Simulation summary

Ba2AuP, (110) film, about 8 Å thick (on the ordered crystal's own axes), with As for the outermost P / DFT (LDA) / electron affinity: 3.12 eV
ZnSiO3(100) surface [Pnma, #62], film thickness 9.8 Å / HLE17 / electron affinity: 4.33 eV
CdPb2S3(001) surface [Immm, #71], film thickness 6.1 Å / HSEsol / electron affinity: 4.25 eV
scheelite WCaO4(101) surface, film thickness 4.7 Å / hybrid DFT (HSE06) / electron affinity: 1.70 eV